Simulation summary

Crystal & Case & Theory & Remark & Log10 of the binding constant at 25 °C & Standard Gibbs energy of reaction at 25 °C [kJ/mol] \\
\hline
reaction of [Mo(H2O)6]³⁺ with NH2OH in water to yield [Mo(NH2OH)(H2O)5]³⁺ and H2O & ligand, in any protonation state: hydroxylamine & ωB97M-V/SMD//B3LYP-D4 with 12 explicit outer waters & this method missed its lab check; the method's mean absolute error on like measurements is 1.8 log units & 4.5 & -25.6 \\